crystal & space group & functional & magnetic moment [μB per atom] \\
\hline
Mg2Co3O5 & Imm2 & DFT (PBEsol) & 0.90 \\